Bi4TeY5 in I4/m was studied in r2SCAN+rVV10, where its absorptive part of the interband relative permittivity at 3 eV equals 12 and its absorptive part of the interband relative permittivity at 5 eV equals 9.0.

Mg4Ir2GaSi in P-6m2 was studied in DFT (r2SCAN), where its absorptive part of the interband relative permittivity at 0.5 eV equals 12, its absorptive part of the interband relative permittivity at 0.75 eV equals 9.1, its absorptive part of the interband relative permittivity at 1 eV equals 13, its absorptive part of the interband relative permittivity at 1.25 eV equals 11, its absorptive part of the interband relative permittivity at 1.5 eV equals 13 and its absorptive part of the interband relative permittivity at 2 eV equals 15.